First-principles data

Compound & Space group & Case & Method & Remark & Result \\
\hline
GeSi$_{3}$O$_{8}$ & No. 81 & neutral Si vacancy (site 1 of 2), periodic cell with 24 atoms & DFT-PBEsol & - & total magnetization of the cell 3.999 Bohr magnetons; largest on-site spin moment 0.770 Bohr magnetons \\
4H-silicon carbide & - & neutral C vacancy (site 2 of 2), periodic cell with 72 atoms & r2SCAN+rVV10 & - & total magnetization of the cell 2 Bohr magnetons; largest on-site spin moment 0.099 Bohr magnetons \\
ZrSnSe$_{4}$ & No. 164 & Ga replacing Sn, sublattice concentration 1/4 & vdW-DF & doubtful: the moment doesn't fit the electron count, so bands are partly filled on this k-mesh & total magnetization of the cell 0.877 Bohr magnetons; largest on-site spin moment 0.099 Bohr magnetons \\
2H-cesium nickel fluoride & - & neutral Ni vacancy, periodic cell with 30 atoms & revPBE & - & total magnetization of the cell 12 Bohr magnetons; largest on-site spin moment 1.923 Bohr magnetons \\
Ga$_{3}$AlO$_{6}$ & No. 146 & Zn replacing Ga (site 1 of 3), sublattice concentration 1/12 & DFT-r2SCAN & - & total magnetization of the cell 1 Bohr magnetons; largest on-site spin moment 0.122 Bohr magnetons \\
TiSiC2 & P3m1 & Fe substituting for Si (site 4 of 4), 1 in 12 & DFT-PBEsol & - & total magnetization of the cell 4 Bohr magnetons; largest on-site spin moment 2.577 Bohr magnetons \\
Na4LiF5 & R-3m & neutral F vacancy (site 2 of 3), 30-atom cell & DFT-PBEsol & doubtful & total magnetization of the cell 0.125 Bohr magnetons; largest on-site spin moment 0.003 Bohr magnetons \\
WSeTe & No. 156 & Bi replacing Te (site 4 of 4), doped with 8.33% bismuth & PBE+D3(BJ) & doubtful: the moment doesn't fit the electron count, so bands are partly filled on this k-mesh & total magnetization of the cell 0.693 Bohr magnetons; largest on-site spin moment 0.069 Bohr magnetons \\
PZT 50/50 & No. 107 & N replacing O (next to 1 Zr), sublattice concentration 1/18 & DFT-r2SCAN & - & total magnetization of the cell 1.001 Bohr magnetons; largest on-site spin moment 0.577 Bohr magnetons \\
AsSbSe3 & Pnma & neutral As vacancy, 40-atom cell & DFT (LDA) & doubtful: the moment doesn't fit the electron count, so bands are partly filled on this k-mesh & total magnetization of the cell 0.641 Bohr magnetons; largest on-site spin moment 0.182 Bohr magnetons \\
Bi2Sb4Te9 & - & neutral Sb-on-Te antisite (site 3 of 9) in a sheet, 30-atom cell & PBE+D3(BJ) & doubtful: the moment doesn't fit the electron count, so bands are partly filled on this k-mesh & total magnetization of the cell 0.605 Bohr magnetons; largest on-site spin moment 0.116 Bohr magnetons \\
GaAlS$_{3}$ & No. 148 & Si replacing Ga, doped with 12.5% silicon & DFT-HSE06 & doubtful & total magnetization of the cell 1 Bohr magnetons \\
Sb$_{4}$SeS$_{5}$ & No. 1 & neutral Se-on-Sb antisite (site 2 of 4), periodic cell with 30 atoms & DFT (LDA) & doubtful: the moment doesn't fit the electron count, so bands are partly filled on this k-mesh & total magnetization of the cell 0.755 Bohr magnetons; largest on-site spin moment 0.210 Bohr magnetons \\
boron nitride & No. 36 & neutral H interstitial defect, 32-atom simulation cell, +1.6% equibiaxial strain parallel to (11-20) & DFT-PBEsol & - & total magnetization of the cell 1 Bohr magnetons; largest on-site spin moment 0.330 Bohr magnetons \\
Si$_{3}$Ge$_{3}$N$_{8}$ & No. 6 & Bi replacing Ge (site 2 of 3), sublattice concentration 1/6 & DFT-PBEsol & doubtful & total magnetization of the cell 0.500 Bohr magnetons; largest on-site spin moment 0.091 Bohr magnetons \\
CdMgSSe & No. 25 & As replacing S, sublattice concentration 1/8 & DFT-PBEsol & - & total magnetization of the cell 1 Bohr magnetons; largest on-site spin moment 0.299 Bohr magnetons \\
Hf$_{3}$ZrO$_{8}$ & No. 25 & vanadium replacing Hf (site 1 of 2), sublattice concentration 1/6 & DFT (LDA) & doubtful & total magnetization of the cell 1 Bohr magnetons \\
ScInSi$_{2}$O$_{7}$ & No. 5 & neutral In self-interstitial, periodic cell with 33 atoms & DFT-PBEsol & - & total magnetization of the cell 1 Bohr magnetons; largest on-site spin moment 0.168 Bohr magnetons \\
Al$_{6}$N$_{5}$P & No. 8 & neutral Al vacancy (site 1 of 6), periodic cell with 36 atoms & DFT-PBEsol & - & total magnetization of the cell 1 Bohr magnetons; largest on-site spin moment 0.646 Bohr magnetons \\
corundum-type indium oxide & - & Mo replacing In, sublattice concentration 1/16 & r2SCAN+rVV10 & - & total magnetization of the cell 2.926 Bohr magnetons; largest on-site spin moment 1.646 Bohr magnetons \\
ScAlCTe & R3m & neutral Sc vacancy, 28-atom cell & DFT-PBEsol & - & total magnetization of the cell 3 Bohr magnetons; largest on-site spin moment 0.174 Bohr magnetons \\
Ga$_{6}$P$_{5}$As & No. 156 & neutral P vacancy (site 2 of 5), periodic cell with 36 atoms & DFT-PBEsol & doubtful & total magnetization of the cell 0.250 Bohr magnetons; largest on-site spin moment 0.019 Bohr magnetons \\
GaAl$_{4}$N$_{5}$ & No. 12 & neutral N self-interstitial, periodic cell with 30 atoms & DFT-PBE & - & total magnetization of the cell 1 Bohr magnetons; largest on-site spin moment 0.212 Bohr magnetons \\
In$_{2}$AlAs$_{2}$Sb & No. 44 & neutral Al vacancy, periodic cell with 30 atoms & PBEsol0 & - & total magnetization of the cell 1 Bohr magnetons; largest on-site spin moment 0.106 Bohr magnetons \\